Task: estimate the r²SCAN result for La2ZrCo in Pnma.
Answer: closest Zr–Co contact distance 2.44 Å and closest La–Co contact distance 2.89 Å

Task: estimate the r2SCAN+rVV10 result for Bi2CuS3 in P-1.
Answer: closest Cu–S contact distance 2.20 Å and closest Bi–S contact distance 2.64 Å

Q: What does r²SCAN give for orthorhombic Ir6Hf5Mg in Immm, No. 71?
A: The closest Hf–Ir contact distance is 2.77 Å and the closest Mg–Ir contact distance is 2.84 Å.

Q: What does r²SCAN give for ScPdZn in I4mm?
A: The closest Pd–Zn contact distance is 2.75 Å and the closest Sc–Pd contact distance is 2.80 Å.